Computed values

When the (11-20) surface plane of Cd3ZnS2Se2 (R3m) (8.2 Å film) is calculated with PBEsol, the average nearest-neighbor distance is 2.451 angstrom, the separation of the film's two opposite outermost atomic planes is 7.036 angstrom and the shortest interatomic distance is 2.255 angstrom. When a 2D form of ordered AlSb0.5As0.5 (P4mm) (4 layers) is calculated with PBE+D3(BJ), the average nearest-neighbor distance is 2.611 angstrom, the separation of the outermost nuclei along the surface normal is 20.05 angstrom and the mean interlayer d-spacing is 5.561 angstrom.